DFT results

Mn3SeS2 in P63/mmc; r2SCAN+rVV10; DOS effective mass of electrons mde 2.83 m_0; effective electron mass mn* in the direction of lowest mass 0.83 m_0; maximum directional electron effective mass 2.86 m_0; vertical energy gap from the conduction band edge to the next band up 0.11 eV; hole density-of-states effective mass 0.86 m_0; effective hole mass mh* along the direction of smallest mass 0.48 m_0
LiCaSb (lithium calcium antimonide) in P-62m; r2SCAN; DOS effective mass of electrons mde 0.62 m_0; effective electron mass mn* in the direction of lowest mass 0.14 m_0; maximum directional electron effective mass 1.39 m_0; vertical energy gap from the conduction band edge to the next band up 1.09 eV; hole density-of-states effective mass 0.46 m_0; effective hole mass mh* along the direction of smallest mass 0.19 m_0
Al2Te5 (aluminum telluride) in C2/m; r2SCAN; DOS effective mass of electrons mde 0.60 m_0; effective electron mass mn* in the direction of lowest mass 0.32 m_0; maximum directional electron effective mass 1.94 m_0; vertical energy gap from the conduction band edge to the next band up 0.56 eV; hole density-of-states effective mass 1.41 m_0; effective hole mass mh* along the direction of smallest mass 0.24 m_0
Nowotny–Juza LiZnP; r2SCAN; DOS effective mass of electrons mde 0.73 m_0; effective electron mass mn* in the direction of lowest mass 0.33 m_0; maximum directional electron effective mass 0.33 m_0; vertical energy gap from the conduction band edge to the next band up 1.21 eV; hole density-of-states effective mass 1.36 m_0; effective hole mass mh* along the direction of smallest mass 0.38 m_0